1. Na2Sr2ZnHgBi2 in P-4m2, 1 + 1 superlattice: DFT-PBEsol ΔH_f -0.5 eV/atom